DFT results

r²SCAN gives a free-standing 2D crystal of Ge₂Sb₄SeTe₇ [No. 8] (1 monolayer) (remark: doubtful) an ionisation energy of 4.59 eV. PBEsol gives the (010) surface plane of Zn₂SiO₄ [No. 55] (thickness t = 14.0 Å) an ionisation energy of 5.68 eV. LDA gives a free-standing 2D crystal of LiSbO₂ [No. 99] (1 monolayer) (remark: doubtful) an ionisation energy of 4.92 eV. PBE+D3(BJ) gives the (101̄0) surface plane of LuF₃ [No. 164] (thickness t = 13.2 Å) an ionisation energy of 8.86 eV. r2SCAN+rVV10 predicts that a free-standing 2D crystal of SnSSe [No. 12] (1 monolayer) has an ionisation energy of 6.45 eV. PBEsol predicts that a (001)-cut slab of LiBr (film thickness ~14 Å) has an ionisation energy of 6.58 eV. LDA gives the (010) surface of AlH3 [Pnnm] (11.1 Å film) an ionisation energy of 6.27 eV. PBE gives the (112̄0) surface plane of ZnSiSb₂ [No. 160] (thickness t = 4.3 Å) an ionisation energy of 5.03 eV. optB88-vdW predicts that the neutral Te_Se defect in a sheet of SbInSeTe₂ (cell size N_atoms = 35) (remark: doubtful) has an ionisation energy of 4.84 eV. PBE gives the (112̄0) surface plane of Al₃BAs₄ [No. 160] (thickness t = 3.8 Å) an ionisation energy of 5.22 eV. HSE06@PBE gives a sheet of 2H-WTe2 [P63/mmc] (2 layers) an ionisation energy of 4.77 eV. PBEsol gives the (101̄1) surface plane of ordered Ge₀.₇₅Si₀.₂₅ [No. 166] (d_slab = 6.8 Å, hydrogen termination) an ionisation energy of 4.73 eV. r²SCAN predicts that the (010) surface plane of ordered Sn₀.₅Si₀.₅O₂ [No. 18] (thickness t = 7.4 Å) has an ionisation energy of 7.30 eV. HSE06@PBE predicts that the (010) surface of SnGe2Te3 [Cm] (4.2 Å film) has an ionisation energy of 4.49 eV. PBEsol predicts that the (112̄0) surface plane of In₂AlNP₂ [No. 156] (thickness t = 3.8 Å) has an ionisation energy of 5.62 eV. PBEsol gives the (100) surface plane of HfSiO₄ [No. 31] (thickness t = 4.5 Å) an ionisation energy of 6.46 eV. HSE06 gives a free-standing 2D crystal of CeZrO₂S₂ [No. 160] (1 monolayer) (remark: doubtful) an ionisation energy of 7.56 eV. Experiment gives SiO2 (amorphous) an ionisation energy of 9.4 eV. PBEsol predicts that the (001) surface of alpha-cristobalite SiO2 [P41212] (7.1 Å film) has an ionisation energy of 8.14 eV. PBE gives the neutral V_H defect (site 2 of 2) in a sheet of CaH₄CdO₄ (cell size N_atoms = 20) (remark: doubtful) an ionisation energy of 4.50 eV. PBE+D3 gives the (010) surface of Ga3AlAs2Bi2 [Cm] (10.8 Å film) an ionisation energy of 4.52 eV. PBEsol predicts that the (11-20) surface of GePb3C3Sn [P3m1] (7.9 Å film) has an ionisation energy of 4.77 eV. r²SCAN gives the (010) surface plane of In₃P₂As [No. 44] (thickness t = 12.6 Å) an ionisation energy of 5.26 eV. HSE06 gives a free-standing 2D crystal of ordered In₀.₅Ga₀.₅Se [No. 160] (3-layer stack) (remark: doubtful) an ionisation energy of 6.01 eV. LDA gives the (110) surface of rock-salt YN [Fm-3m] (3.5 Å film) an ionisation energy of 3.10 eV. r²SCAN predicts that the (001) surface plane of rutile HfO₂ [No. 136] (thickness t = 4.8 Å) has an ionisation energy of 4.94 eV. HSE06 predicts that a (112̄0)-cut slab of SrCd₂Sb₂ (~9 Å thick, outermost Sb replaced by As) has an ionisation energy of 4.03 eV. PBEsol predicts that P substituting for S in a sheet of Pt3SSe5 (1 in 4) (remark: doubtful) has an ionisation energy of 5.37 eV. r2SCAN+rVV10 gives the (112̄0) surface plane of ordered Sn₀.₂₅Ge₀.₇₅ [No. 160] (d_slab = 6.3 Å, hydrogen termination) an ionisation energy of 4.77 eV. LAK gives the (110) surface plane of rocksalt CaTe [No. 225] (thickness t = 4.5 Å) an ionisation energy of 5.00 eV. PBE gives the (100) surface plane of ZrO₂ [No. 137] (thickness t = 3.6 Å) an ionisation energy of 5.99 eV. PBE+D3(BJ) predicts that a free-standing 2D crystal of HfPt₃S₃Se₅ [No. 6] (2-layer stack) (remark: doubtful) has an ionisation energy of 5.12 eV. r²SCAN predicts that a free-standing 2D crystal of PtP₂SnSe₆ [No. 5] (1 monolayer) has an ionisation energy of 5.59 eV.